Calculated properties

According to HSE06 at r²SCAN's lattice, a C dopant on an O site neighboring a Ti dopant on a Hf site in HfZrO4 (Pc) (polar orthorhombic phase, Hf and Zr in alternate (001) planes, charge +2, at a 3-fold site of O, C1 symmetry) has a mean distance from C to 2 O neighbours (for the defect's C) of 1.446 Å.
According to r2SCAN, a C dopant on an O site neighboring an Y dopant on a Zr site in monoclinic ZrO2 (P2_1/c) (charge +2, at a 3-fold site of O, C1 symmetry) has a mean distance from C to 2 O neighbours (for the defect's C) of 1.390 Å and a net spin moment of 1 μB.
According to HSE06 at r²SCAN's lattice, a C dopant on an O site neighboring a Sr dopant on a Hf site in HfO2 (Pca2_1) (charge +1, at a 3-fold site of O, C1 symmetry) has a mean distance from C to 2 O neighbours (for the defect's C) of 1.388 Å.